* Hg2SeTe (P-4m2): Stillinger-Weber (force field) volume 30.8 Å³/atom
* CoCuIn (P6_3/mmc): DFT-PBE net moment 0.39 μB/atom